When the reaction C2H3O2* + H2O → AcOH + OH* at a full inhibitor layer of acetic acid (bound by AcOH + OH* → C2H3O2* + H2O; 6.7 per nm²) on amorphous HfO2 with 6.7 OH per nm² (1.19 nm² cell, gas at 10 Pa) is calculated with transition-state theory on r2SCAN+rVV10 (remark: this method missed its lab check on layers' densities and losses; a lower path may exist; an unconfirmed saddle; one patch of a glass that a learned potential made; the top comes before the co-reactant splits; with estimated vibrations), the Arrhenius activation energy of the reaction from the adsorbed state (250 °C) is 1.22 eV, the log10 of the prefactor of the reaction from the adsorbed state in s⁻¹ (250 °C) is 14.7, the log10 of the rate constant of the reaction from the adsorbed state in s⁻¹ (250 °C) is 3.0, the log10 of the reverse rate constant in s⁻¹ (250 °C) is 10.6 and the log10 of the reaction probability per collision (250 °C) is -8.3.
We ran transition-state theory on rev-vdW-DF2//r2SCAN+rVV10 on the reaction C6H9* + H2 → BuCCH + H* at a full inhibitor layer of 1-hexyne (bound by BuCCH → C6H9* + ½ H2; 6.3 per nm²) on bare Ru(0001) (1.57 nm² cell, gas at 10 Pa) (remark: r2SCAN+rVV10 missed its lab check on layers' densities and losses; a higher saddle may lie on the way; a lower path may exist) and found that its Arrhenius activation energy of the reaction from the adsorbed state (250 °C) is 1.35 eV, its log10 of the rate constant of the reaction from the adsorbed state in s⁻¹ (250 °C) is -3.3, its log10 of the reverse rate constant in s⁻¹ (250 °C) is -0.4 and its log10 of the reaction probability per collision (250 °C) is -15.3.
We ran transition-state theory on rev-vdW-DF2//r2SCAN+rVV10 on the reaction [C2H3O2]* + Mo(CO)6 → [C2H3O2]Mo(CO)5* + CO at a full inhibitor layer of acetic acid (bound by AcOH → C2H3O2* + ½ H2; 5.6 per nm²), less one molecule per cell, on bare TiN(100) (1.78 nm² cell, gas at 10 Pa) (remark: not checked against measurements; an upper limit; with estimated vibrations) and found that its Arrhenius activation energy of the reaction from the adsorbed state (250 °C) is 1.48 eV, its log10 of the rate constant of the reaction from the adsorbed state in s⁻¹ (250 °C) is -1.2 and its log10 of the reaction probability per collision (250 °C) is -14.5.
We ran transition-state theory on rev-vdW-DF2//r2SCAN+rVV10 on the reaction [C4H9S]* + MoCl5 → Cl* + [C4H9S]MoCl4 at a full inhibitor layer of butanethiol (bound by BuSH → C4H9S* + ½ H2; 5.3 per nm²) on (2×1) oxygen-covered W(110) surface (½ ML in threefold sites) (at a gas pressure of 10 Pa, in a 1.70 nm² simulation cell) (remark: not checked against measurements; a higher saddle may lie on the way; an inhibitor lifts off the surface, over an unknown barrier; each molecule is taken to wait as the bound ion; from a constrained structure, not a true saddle; the adsorbed precursor is ionized, so this holds only at about one per cell; with estimated vibrations) and found that its Arrhenius activation energy of the reaction from the adsorbed state (400 °C) is 1.75 eV and its log10 of the rate constant of the reaction from the adsorbed state in s⁻¹ (400 °C) is -0.7.
When the reaction O-H* + GaMe3 → O-GaMe2* + CH4 (GaMe3 = trimethylgallium) at a full inhibitor layer of (dimethylamino)trimethylsilane (bound by SiMe3(NMe2) + H* → SiC3H9* + C2H7N; 2.8 per nm²), less one molecule per cell, on amorphous SiO2 with 4.1 OH/nm² (at a gas pressure of 10 Pa, in a 1.45 nm² simulation cell) is calculated with transition-state theory on ωB97M-V//r2SCAN+rVV10 (remark: not checked against measurements; one patch of a glass that a learned potential made; the slab has a lower form; with estimated vibrations), the Arrhenius activation energy of the reaction from the adsorbed state (250 °C) is 0.98 eV, the log10 of the rate constant of the reaction from the adsorbed state in s⁻¹ (250 °C) is 3.7, the log10 of the reverse rate constant in s⁻¹ (250 °C) is -9.3, the Arrhenius activation energy of desorption of the gaseous product (250 °C) is 0.10 eV, the log10 of the rate constant of desorption of the gaseous product in s⁻¹ (250 °C) is 12.4 and the log10 of the reaction probability per collision (250 °C) is -9.3.
When the reaction [C4H9S]* + MoCl5 → Cl* + [C4H9S]MoCl4 at a full inhibitor layer of butanethiol (bound by BuSH → C4H9S* + ½ H2; 5.9 per nm²) on Cu (100), bare (at a gas pressure of 10 Pa, in a 1.01 nm² simulation cell) is calculated with transition-state theory on r2SCAN+rVV10 (remark: not checked against measurements; a lower path may exist; an inhibitor lifts off the surface, over an unknown barrier; each molecule is taken to wait as the bound ion; from a constrained structure, not a true saddle; includes a rearrangement of the surface; other bonds change too; the adsorbed precursor is ionized, so this holds only at about one per cell; the top may be a constrained point on the way into the layer; with estimated vibrations), the Arrhenius activation energy of the reaction from the adsorbed state (400 °C) is 1.37 eV, the log10 of the prefactor of the reaction from the adsorbed state in s⁻¹ (400 °C) is 12.2 and the log10 of the rate constant of the reaction from the adsorbed state in s⁻¹ (400 °C) is 1.9.